Simulation summary

## Pb4SSe3 (space group Pmm2)
SCAN results
remark: doubtful
electron effective mass: 0.16 m_e

## Ni2CuSn (space group R3m), +1% biaxial strain in the (0001) plane
PBEsol results
lattice constant a: 4.203 Å
lattice constant c: 20.43 Å
density: 9.555 g/cm³
mean distance to the nearest neighbour: 2.544 Å
shortest distance from Ni to its first shell of neighbours: 2.528 Å
longest distance from Ni to its first shell of neighbours: 2.954 Å

## Li3N (space group P6/mmm), +1.5% biaxial strain in the (10-10) plane
PBEsol results
lowest optical phonon at the zone centre (negative if imaginary): -89.01 cm⁻¹

## Ga2AlP3 (space group P3m1), +2.4% shear strain between [11-20] and [1-100]
HSE06@PBE results
computed band gap: 2.17 eV

## Pt3Zn3Sb2 (space group Pmm2)
WC results
computed band gap: 0.00 eV

## Ti2Si3C5 (space group P3m1), at 5 GPa
HSE06 results
computed smallest direct gap: 2.066 eV

## SnGe2SiO8 (space group P-1), +2% biaxial strain in the (001) plane
PBEsol results
computed band gap: 1.56 eV

## HfZr2TiO8 (space group C222)
r²SCAN results
remark: doubtful
hole mass (harmonic mean over directions): 2.858 m_e